DFT results

formula  symmetry  system  theory  result
Na2CS3 (sodium trithiocarbonate)  #15  (001) surface  r²SCAN+rVV10  surface energy 0.27 J/m^2
CdNa2Se4Sn  #82  -  r²SCAN+rVV10  ΔEf -0.86 eV atom⁻¹
B32Co3Mn5  #10  -  r2SCAN  ΔEf -0.15 eV atom⁻¹
As4Ge5  #11  In_Ge  r²SCAN, against HSE06's band edges  donor transition level below the conduction band minimum 1.81 eV; indium acceptor ionization energy 0.46 eV; depth ΔE of the deepest defect level from the closer of Ec and Ev 0.46 eV